1. Cu3MoO3 (No. 51): DFT (r2SCAN) mean atomic volume 12.8 Å³ per atom
2. ScGa2O2 (No. 14): DFT (r2SCAN) ΔH_f -2.18 eV atom⁻¹
3. VSbF8 (No. 2): r2SCAN+U calculated lowest direct bandgap 1.52 eV
4. Y2PtSe5 (No. 164): r2SCAN+rVV10 ΔH_f -1.39 eV atom⁻¹
5. Cs2O (No. 136): the relaxation of a second structure type (r2SCAN) E_g(fluorite) − E_g(starting phase) at the DFT level 1.71 eV, volume difference of the fluorite polymorph relative to the starting phase -12.3 %
6. MgB2C2 (No. 58): DFT (r2SCAN) mean atomic volume 7.4 Å³ per atom
7. SnSe3 (No. 3): r2SCAN+rVV10 magnetic moment 0.00 Bohr magnetons per atom
8. AlSi6 (I41/amd): DFT (r2SCAN) mass per unit volume 2.21 g/cm^3, energy relative to competing phases 108 meV/atom, crystal binding energy relative to isolated atoms 4.41 eV atom⁻¹, D(E_F) 0.13 per eV per atom